Calculated properties

At the PBEsol ΔSCF on r2SCAN+rVV10 geometries level, a Br atom (in Br2HOTi; bonded to Ti; one of 2 alike) of the adsorbed product of the step O-TiBr3* + H2O → O-TiBr2(OH)* + HBr (earlier: TiBr4 binds at O-H and loses Br as HBr) on hydroxylated anatase TiO2(001), with 4.7 terminal OH per nm² (coverage 0.78 per nm²) (remark: not checked against measurements; the real surface's full reconstruction is left out; the product may have lower forms) shows a Br 3d5/2 XPS chemical shift referenced to the Br atom bonded to Ti in the free TiBr4 molecule of -1.78 eV. At the HSE06 ΔSCF on r2SCAN+rVV10 geometries level, a Br atom (no bond to the surface; accepting 2 H bonds from N) of reacted HBr (split into Br (with no bond to the surface) and H (on N)) on α-cristobalite SiO2(101) with 4.9 NH2 per nm² (coverage 0.61 per nm²) (remark: not checked against measurements; one of several forms of this termination; the surface is metastable, as it has a lower form; other products may be lower) shows a Br 3d5/2 XPS chemical shift referenced to the Br atom bonded to H in the free HBr molecule of -5.97 eV. According to PBEsol ΔSCF on r2SCAN+rVV10 geometries, a Br atom (in Br3Si; bonded to Si; one of 2 alike) of reacted SiBr4 (split into Br3Si (on O and Zr) and Br (on Zr)) on bare (-111) surface of monoclinic ZrO2 (adsorption density 0.75 nm⁻²) (remark: not checked against measurements; other products may be lower) has a Br 3d5/2 XPS chemical shift referenced to the Br atom bonded to Si in the free SiBr4 molecule of -0.80 eV. At the RPBE ΔSCF on r2SCAN+rVV10 geometries level, a Br atom (bonded to Hf; accepting an H bond from N; one of 4 alike) of intact adsorbed HfBr4 on TiN(111), with a full layer of NH in the places of the next N (coverage 1.08 per nm²) (remark: not checked against measurements; an idealized termination) shows a BE(Br 3d5/2) + Φ(adsorbate-free surface) − BE(Br 3d5/2, Br bonded to Hf in HfBr4 gas) of -5.46 eV. According to PBEsol ΔSCF on r2SCAN+rVV10 geometries, a Br atom (bonded to 3 Y of the surface) of reacted HBr (split into Br (on Y) and H (on O)) on clean bixbyite Y2O3(111) surface (adsorption density 0.52 nm⁻²) (remark: not checked against measurements; other products may be lower) has a Br 3d5/2 XPS chemical shift referenced to the Br atom bonded to H in the free HBr molecule of -3.58 eV. At the r2SCAN ΔSCF on r2SCAN+rVV10 geometries level, a Br atom (no bond to the surface; accepting 2 H bonds from N, accepting 2 H bonds from O) of reacted HBr (split into Br (with no bond to the surface) and H (on O)) on AlN(10-10) fully covered with Al-OH and N-H groups (one OH per top Al, one H per top N) (adsorption density 1.08 nm⁻²) (remark: not checked against measurements; the surface is metastable, as it has a lower form; other products may be lower) shows a Br 3d5/2 XPS chemical shift referenced to the Br atom bonded to H in the free HBr molecule of -4.45 eV, a Br 3d5/2 binding-energy shift excluding final-state relaxation, relative to Br bound to H in gaseous HBr of -2.33 eV and a screening contribution to the Br 3d5/2 binding energy shift with respect to Br bound to H in gaseous HBr of -2.12 eV. At the HSE06 ΔSCF on r2SCAN+rVV10 geometries level, a Br atom (bonded to Al of the surface) of reacted HBr (split into Br (on Al) and H (on O)) on bare a-Al2O3 surface (adsorption density 0.90 nm⁻²) (remark: not checked against measurements; one small patch, and a learned potential made the glass; other products may be lower) shows a Br 3d5/2 XPS chemical shift referenced to the Br atom bonded to H in the free HBr molecule of -2.74 eV.